Q: What does DFT-HSE06 give for CsCdBiBr6 [P312]?
A: The bulk modulus B is 11 GPa.

Q: What does MACE-MPA-0 (machine-learned potential) give for Cu2VGaO4 [P-6m2]?
A: The bulk modulus B is 136 GPa.

Task: estimate the DFT-PBEsol result for Nb5C4N [R-3m].
Answer: bulk modulus B 320 GPa

Q: What does MACE-MPA-0 (machine-learned potential) give for MoIr3Ni2 [C2/m]?
A: The bulk modulus B is 294 GPa.

Q: What does DFT-PBEsol give for RbFeF6 [R-3]?
A: The bulk modulus B is 16 GPa.

Task: estimate the DFT-PBEsol result for Rh4PtSi2 [R-3m].
Answer: bulk modulus B 226 GPa

Q: What does DFT-r2SCAN give for CaGeAs2O8 [C2/m]?
A: The bulk modulus B is 78 GPa.

Q: What does DFT-PBEsol give for K2ThF6 [P-62m]?
A: The bulk modulus B is 47 GPa.